a fit to the RPA's screening (on r²SCAN's bands) predicts that chalcopyrite BeSnP2 has an inverse range of the screening of 1.25 Å⁻¹. a fit to the RPA's screening (on r²SCAN's bands) gives ZrSnO4 (Cmmm) an inverse range of the screening of 1.43 Å⁻¹. a fit to the RPA's screening (on r²SCAN's bands) gives xenotime-type scandium arsenate an inverse range of the screening of 1.44 Å⁻¹. a fit to the RPA's screening (on r²SCAN's bands) predicts that monoclinic Ag2CdGeSeS3 (Cm, No. 8) has an inverse range of the screening of 1.24 Å⁻¹. a fit to the RPA's screening (on r²SCAN's bands) predicts that Ti3GeO8 (C222) has an inverse range of the screening of 1.40 Å⁻¹. a fit to the RPA's screening (on r²SCAN's bands) predicts that Cu2MgIn2S5 (Cm) has an inverse range of the screening of 1.23 Å⁻¹. a fit to the RPA's screening (on r²SCAN's bands) gives wurtzite magnesium telluride an inverse range of the screening of 1.11 Å⁻¹. a fit to the RPA's screening (on r²SCAN's bands) predicts that orthorhombic CaGa2Te4 (Cccm, No. 66) has an inverse range of the screening of 1.15 Å⁻¹. a fit to the RPA's screening (on r²SCAN's bands) gives tetragonal zinc antimonate (P42/mnm, No. 136) an inverse range of the screening of 1.44 Å⁻¹. a fit to the RPA's screening (on r²SCAN's bands) gives BiZn2VO6 (P-1) an inverse range of the screening of 1.37 Å⁻¹. a fit to the RPA's screening (on r²SCAN's bands) predicts that tetragonal Be4Se3S (P-4m2, No. 115) has an inverse range of the screening of 1.29 Å⁻¹. a fit to the RPA's screening (on r²SCAN's bands) gives Mg2ZnSe2S (Cc) an inverse range of the screening of 1.18 Å⁻¹. a fit to the RPA's screening (on r²SCAN's bands) gives GeSi7 (P-43m) an inverse range of the screening of 1.22 Å⁻¹. a fit to the RPA's screening (on r²SCAN's bands) gives monoclinic Ca2Ge3O8 (C2/m, No. 12) an inverse range of the screening of 1.44 Å⁻¹. a fit to the RPA's screening (on r²SCAN's bands) predicts that HfO2 (P-3m1) has an inverse range of the screening of 1.38 Å⁻¹. a fit to the RPA's screening (on r²SCAN's bands) predicts that cubic Sc4C3 (I-43d, No. 220) has an inverse range of the screening of 1.42 Å⁻¹. a fit to the RPA's screening (on r²SCAN's bands) predicts that Be2Sn2As3P (C2) has an inverse range of the screening of 1.21 Å⁻¹. a fit to the RPA's screening (on r²SCAN's bands) predicts that cubic Sr6HfO8 (Fm-3m, No. 225) has an inverse range of the screening of 1.36 Å⁻¹. a fit to the RPA's screening (on r²SCAN's bands) gives rhombohedral Ba2LuBiO6 (R-3, No. 148) an inverse range of the screening of 1.38 Å⁻¹. a fit to the RPA's screening (on r²SCAN's bands) predicts that wurtzite GaAs (P63mc) has an inverse range of the screening of 1.21 Å⁻¹. a fit to the RPA's screening (on r²SCAN's bands) predicts that chalcopyrite copper aluminum diselenide (I-42d, No. 122) has an inverse range of the screening of 1.22 Å⁻¹. a fit to the RPA's screening (on r²SCAN's bands) gives MgPdF6 (R-3) an inverse range of the screening of 1.39 Å⁻¹. a fit to the RPA's screening (on r²SCAN's bands) gives triclinic Y4Ti3O12 (P1, No. 1) an inverse range of the screening of 1.42 Å⁻¹. a fit to the RPA's screening (on r²SCAN's bands) predicts that monoclinic CsHg2I5 (P21/m, No. 11) has an inverse range of the screening of 1.13 Å⁻¹. a fit to the RPA's screening (on r²SCAN's bands) predicts that cubic Ca12Be17O29 (F-43m, No. 216) has an inverse range of the screening of 1.37 Å⁻¹. a fit to the RPA's screening (on r²SCAN's bands) gives tetragonal BeIn2Te4 (I-4, No. 82) an inverse range of the screening of 1.15 Å⁻¹. a fit to the RPA's screening (on r²SCAN's bands) gives orthorhombic lithium metagermanate (Cmc21, No. 36) an inverse range of the screening of 1.38 Å⁻¹. a fit to the RPA's screening (on r²SCAN's bands) gives LiGaSe2 (Pna21) an inverse range of the screening of 1.16 Å⁻¹. a fit to the RPA's screening (on r²SCAN's bands) gives orthorhombic HgZn2SeS2 (Cmc21, No. 36) an inverse range of the screening of 1.24 Å⁻¹. a fit to the RPA's screening (on r²SCAN's bands) gives rhombohedral In2TeSe (R3m, No. 160) an inverse range of the screening of 1.14 Å⁻¹. a fit to the RPA's screening (on r²SCAN's bands) gives trigonal Sn3GeO8 (P3221, No. 154) an inverse range of the screening of 1.28 Å⁻¹. a fit to the RPA's screening (on r²SCAN's bands) predicts that La4Nb3VO16 (P-4) has an inverse range of the screening of 1.41 Å⁻¹.